Simulation summary

| formula | symmetry | method | result |
|---|---|---|---|
| AgSbSSe | R3m, no. 160 | r2SCAN meta-GGA | ρ_calc 5.049 g/cc; mean nearest-neighbor separation 2.565 Å; cell length a 4.697 Å; length of lattice vector c 17.59 Å; mean bond length between the Sb site and its 4 nearest neighbours 2.655 Å |
| CoPt₅Si₂Ge | Pm, no. 6 | DFT (PBEsol) | ρ_calc 15.25 g/cc; mean nearest-neighbor separation 2.392 Å; cell length a 6.319 Å; b lattice parameter 3.598 Å; length of lattice vector c 6.378 Å; lattice angle β of the conventional cell 119.1 ° |